First-principles data

compound & symmetry & method & result \\
\hline
monoclinic C₅H₅ClN₂ & P2₁/c & r2SCAN+rVV10 & hole mass (along c) 1.5 m_e; hole mass (along b) 5.8 m_e; hole mass (along a) 12 m_e \\
rhombohedral Sc₃Co₈Ga & R3m & r2SCAN & plasma frequency 2.81 eV; rms Fermi velocity 2.02 ×10⁵ m/s; resistivity times mean free path 15.5 ×10⁻¹⁶ Ω m²; lowest plasma frequency 2.62 eV; highest plasma frequency 3.15 eV; resistivity times mean free path along best axis 14.6 ×10⁻¹⁶ Ω m² \\
trigonal Li₆UTi₂N₆ & P-31m & r2SCAN & nearest neighbours (Li–N) 1.99 Å; nearest neighbours (Ti–N) 2.19 Å; nearest neighbours (U–N) 2.23 Å \\
tetragonal BaSr₂In₂ & P4/mbm & r2SCAN & magnetisation 0.040 T; spin polarisation at Fermi level -4 % \\
Ba3In2Si2 & Immm & r2SCAN & permittivity at 633 nm (ε1) 8.4; permittivity at 633 nm (ε2) 13 \\
tetragonal NaYCr₂O₈ & I-4m2 & r2SCAN & bulk over shear modulus 2.55; longitudinal sound speed 6.04 km/s; transverse sound speed 3.06 km/s; mean sound speed 3.43 km/s; Debye temperature 433 K; minimum lattice thermal conductivity 1.2 W/(m K) \\
SrPd2Zn3 & Cmcm & r2SCAN & formation energy -0.5 eV/atom \\
weberite-type Y₃TaO₇ & C222₁ & r2SCAN & hole mass (along a) 1.1 m_e; hole mass (along b) 3.1 m_e; hole mass (along c) 3.2 m_e \\
rhombohedral Ag₃Bi₃ZrSe₈ & R-3m & r2SCAN+rVV10 & mean Bader charge (Ag) 0.42 e; mean Bader charge (Bi) 1.13 e; mean Bader charge (Zr) 2.07 e; mean Bader charge (Se) -0.84 e \\
rhombohedral Sc₄CuZn₂Al & R-3m & r2SCAN & field gradient Vzz (Cu) 1.55 ×10²¹ V/m²; field gradient's asymmetry (Cu) 0.00; quadrupole coupling size (Cu) 8.22 MHz; highest NQR line (Cu) 4.11 MHz; field gradient Vzz (Zn) -0.04 ×10²¹ V/m²; field gradient Vzz (Al) -0.42 ×10²¹ V/m² \\
Ni3Au2Ga2 & R-3m & r2SCAN & mean Bader charge (Ni) -0.08 e; mean Bader charge (Au) -0.37 e; mean Bader charge (Ga) 0.49 e \\
C12H8O3 & P-1 & r2SCAN+rVV10 & elastic constant (C45) -3.8 GPa; elastic constant (C46) 2.1 GPa; elastic constant (C56) -6.0 GPa \\
Sc3MgC & Pm-3m & r2SCAN & magnetic moment 0.2 μB/atom \\
orthorhombic ordered Pd₂Sb₀.₅As₀.₅ & Cmc2₁ & r2SCAN & nearest neighbours (Pd–As) 2.54 Å; nearest neighbours (Pd–Sb) 2.62 Å \\
orthorhombic TaFeCo & Imma & r2SCAN & plasma frequency 3.69 eV; rms Fermi velocity 2.50 ×10⁵ m/s; resistivity times mean free path 9.67 ×10⁻¹⁶ Ω m²; lowest plasma frequency 3.55 eV; highest plasma frequency 3.79 eV; resistivity times mean free path along best axis 9.28 ×10⁻¹⁶ Ω m² \\
monoclinic AuAs₂Te & P2/m & r2SCAN & interband ε2 (3 eV) 9.0; interband ε2 (5 eV) 3.9 \\